- the reaction SiHCl3* → SiHCl2* + Cl* on Cu(111): optB88-vdW//rev-vdW-DF2 (remark: not checked against measurements) reaction energy (each species adsorbed separately) -0.40 eV
- bare (110) face of NiAl, Cl atom (bonded to Al and 2 Ni of the surface) of reacted MoOCl4 (split into Cl3MoO (on Al and Ni) and Cl (on Al and Ni)), adsorbate coverage of 1.08 per nm²: r²SCAN on r²SCAN+rVV10 geometries (remark: other products may be lower) Bader charge of Cl (ground state) -0.70 e, Bader charge of Cl (with the core hole, counting its charge) -0.13 e, adsorbate's gain of Bader electrons with the core hole (which overstates the charge transfer) 0.51
- gaseous NbF2Cl3, name: trichlorodifluoroniobium: ωB97M-V//ωB97X-D3(BJ) change in the cation's energy on relaxing from the neutral's geometry -1.74 eV, change in the anion's energy on relaxing from the neutral's geometry -1.13 eV
- β-silicon nitride, Si vacancy paired with the N vacancy (VSi–VN), at the N site with 3 Si neighbors (average distance 1.73 Å), spin moment 1 μB in the 0 charge state and 0 μB in the -1 charge state, with the -1 charge state in a metastable structure: DFT-HSE06 mass-weighted displacement ΔQ between the charge states (0/-1) 1.42 amu^½ Å, largest displacement of an atom between the charge states (0/-1) 0.17 Å
- gaseous n-C4F9, name: nonafluorobutyl radical: ωB97M-V//ωB97X-D3(BJ) C 2p share of the extra electron's orbital in the relaxed anion 54 %, F 2p share of the extra electron's orbital in the relaxed anion 22 %, C 2s share of the extra electron's orbital in the relaxed anion 19 %, share of the extra electron's orbital in the relaxed anion that lies outside the free atoms' occupied shells 6 %, root-mean-square radius of the extra electron's orbital in the relaxed anion 1.4 Å
- Ge(100)-(2×1), with one OH and one H on each dimer, and every OH on the same side of the row, band of the rock of CH2 bonded to C and N (mixed with the rock of CH3 bonded to C; rock of CH3 bonded to N; the higher in wavenumber of 2 such; 2 modes per cell) at the reacting site after the step O-H* + Hf(NEtMe)4 → O-Hf(NEtMe)3* + HNEtMe, 1.3 nm² cell: rev-vdW-DF2 (remark: not checked against measurements; the product may have lower forms) infrared intensity (per cell, field normal to the surface) 10 km/mol
- pre-reaction complex for Mo(CO)5 + Si(OH)(OSiH3)3 → MoH(OSi(OSiH3)3)(CO)5 in the gas phase, singlet; second reactant: a molecular model of a lone silanol; surface modeled: silica: ωB97X-D3(BJ) H-O distance (bond that the reaction breaks) 0.96 Å, H-O Mayer bond order (bond that the reaction breaks) 0.91, Mo-H distance (bond that the reaction forms) 2.91 Å, Mo-H Mayer bond order (bond that the reaction forms) 0.00, Mo-O distance (bond that the reaction forms) 2.33 Å, Mo-O Mayer bond order (bond that the reaction forms) 0.16
- atomic F on GaN(0001) with a 3:1 mix of OH and H2O on the top-layer Ga atoms, 0.95 adsorbates per nm²: r²SCAN+rVV10 (remark: the slab has an unscreened polarization field; the surface is metastable, as it has a lower form; a bond of the surface opens) deformation energy of the surface 3.23 eV, interaction energy of the deformed adsorbate and surface -5.22 eV, nonlocal dispersion term of the adsorption energy -0.12 eV, zero-point energy change on adsorption 0.06 eV, highest harmonic wavenumber of the adsorbate 487 cm-1